DFT results

bare W(110) versus amorphous Si3N4 with 4.3 NH2 and 4.3 NH per nm², initial uptake of MoCl5 after the inhibitor 1-hexyne (100 Pa; a layer with a one-molecule gap in each cell wherever it stays), precursor at 10 Pa by transition-state theory on optB88-vdW//r2SCAN+rVV10 (no better than guessing on published processes) (remark: r2SCAN+rVV10 missed its lab check on sticking probabilities; first steps on ideal surfaces, not a film's selectivity; one patch of a glass that a learned potential made; the limits are for a further step that takes 1 s or no time; the slab has a lower form; this approach missed its lab check on selectivity; uptake on Si3N4 may be too high; uptake on W(110) is rough) => lower limit of log_10[R_uptake(W(110))/R_uptake(Si3N4)] at 250 °C -11.1, lower limit of log_10[R_uptake(W(110))/R_uptake(Si3N4)] at 400 °C -12.6, lower limit of log_10[R_uptake(W(110))/R_uptake(Si3N4)] at 550 °C -13.1, upper limit of log10 of the uptake rate on W(110) over that on Si3N4 at 250 °C -0.4, upper limit of log10 of the uptake rate on W(110) over that on Si3N4 at 400 °C -1.3, upper limit of log10 of the uptake rate on W(110) over that on Si3N4 at 550 °C -1.6